First-principles data

At the DFT (r2SCAN) level, ZnInGaON2 in Cc shows a ΔHf of -0.77 eV/atom. According to DFT (r2SCAN), MnFeSi2 in Fm-3m has a ΔHf of -0.20 eV/atom. According to DFT (r2SCAN), A-type Y2O3 in P-3m1 has a ΔHf of -3.82 eV/atom. Experiment gives Y2O3 (Ia-3) a formation enthalpy of -1907 kJ/mol, or -3.953 eV/atom (298 K). At the hybrid DFT (HSE06) level, Sr7Sn23Sb2O32 in P1 (spin polarization neglected) shows a ΔHf of -1.57 eV/atom. According to DFT (r2SCAN), RbCu2TaS4 in C2/m has a ΔHf of -0.94 eV/atom. At the DFT (r2SCAN) level, Li2Mg30Zn8O39 in P4/mmm shows a ΔHf of -2.62 eV/atom. According to DFT (r2SCAN), LiAlC in P4/nmm has a ΔHf of -0.18 eV/atom. At the r2SCAN+rVV10 level, ordered Hg0.8Cd0.2S in P3m1 shows a ΔHf of -0.31 eV/atom. At the r2SCAN+U level, KNaBaCu4O8 in Amm2 shows a ΔHf of -1.25 eV/atom. At the hybrid DFT (HSE06) level, La4Ti3O12 in R-3 shows a ΔHf of -3.48 eV/atom. At the hybrid DFT (HSE06) level, CaSn2O5 in Cmcm shows a ΔHf of -1.99 eV/atom. At the r2SCAN+rVV10 level, ordered In0.5Ga0.5Te in P2_1/c shows a ΔHf of -0.41 eV/atom. According to DFT (PBEsol), Nb2S3 in P-31m has a ΔHf of -1.23 eV/atom. At the DFT (r2SCAN) level, NaV8S10 in Pmm2 shows a ΔHf of -1.28 eV/atom. At the vdW-DF-cx level, Lu2Sc2O4(OH)2Se in R-3m shows a ΔHf of -2.82 eV/atom. According to DFT (r2SCAN), NaHf2B5 in R-3m has a ΔHf of -0.76 eV/atom.